Computed values

According to rev-vdW-DF2//r2SCAN+rVV10, the reaction [C6H6N]* + ZrCl4 → Cl* + [C6H6N]ZrCl3 at a full inhibitor layer of aniline (bound by aniline + OH* → C6H6N* + H2O; 4.2 per nm²), less one molecule per cell, on amorphous HfO₂ with 6.7 OH/nm² (cell footprint 1.19 nm²) (remark: not checked against measurements; in the adsorbed product the ligand only bridges to the surface; one patch of a glass that a learned potential made) has a reaction energy (from the separated reactants to the adsorbed products) of -0.55 eV. According to transition-state theory on r2SCAN+rVV10, dicarbonyl(cyclopentadienyl)(ethyl)ruthenium adsorbed on a full inhibitor layer of acetic acid (bound by AcOH + OH* → C2H3O2* + H2O; 3.4 per nm²) on amorphous SiO₂ with 4.1 OH/nm² (1.45 nm² supercell, gas pressure 10 Pa) (remark: not checked against measurements; one patch of a glass that a learned potential made; the slab has a lower form; with estimated vibrations) has a log10 of the equilibrium fractional coverage by the intact molecule, ignoring reactions (250 °C) of -7.8.